Simulation summary

At the PBEsol level, CuAg (space group Pmmn) shows an electronic density of states near the Fermi level (within about 0.2 eV) of 0.321 states/eV per atom, a mean Fermi speed of 10.14 10⁵ m/s, an isotropic shear modulus μ (Hill approximation) of 34.93 GPa, a Hill-averaged Young's modulus of 96.47 GPa, an isotropic Poisson ratio (VRH) of 0.381 and a polycrystalline P-wave velocity of 4.257 km/s. According to HSE06, aluminum sulfide (space group I4₁md) has a formation energy of -1.19 eV atom⁻¹. As measured, Al2S3 (P61) has a formation enthalpy of -724 kJ/mol, or -1.501 eV/atom (single crystal, 298 K). According to WC, roquesite (copper indium sulfide) (biaxial ε∥ = -3%, (100) plane) has an E_strain of 9.277 meV atom⁻¹ and a mean biaxial stress (tension positive) of -2.337 GPa. At the PBEsol level, CaHfSe₃ (space group P1̄) shows a compression modulus of 34 GPa. At the PBEsol+D3 level, ordered Ba₀.₅Sr₀.₅O₂ (space group Cmmm) (biaxial ε∥ = +1%, (100) plane) shows a volume of 15.1 Å^3/atom. According to HSE06+D3(BJ), HfPt₃S₈ (space group P3̄m1) has a calculated E_gap of 0.44 eV. At the PET-MAD-S 1.6 (machine-learned potential) level, Pb₄CdS₅ (space group R3̄m) shows a compression modulus of 60 GPa. According to r²SCAN, Be₃MgSeTe₃ (space group R3m) has a lowest zone-center optical phonon frequency (negative if imaginary) of 38.98 cm-1, an average high-frequency dielectric constant of 6.207, a mean long-wavelength refractive index of 2.491 and a double refraction (ne − no) of -0.002.